DFT results

Within r2SCAN on HSE06 geometries, a nearest-neighbor Ge_Zr–Nb_Zr pair in monoclinic zirconium(IV) oxide (P21/c, no. 14) (charge -2, spin 1/2, about C1 symmetry, nucleus: Nb with 7 O at 2.00 to 2.28 Å, part of the defect and with the most spin) (remark: not checked against measurements) is found to have a C_Q(⁹³Nb) of -101 MHz.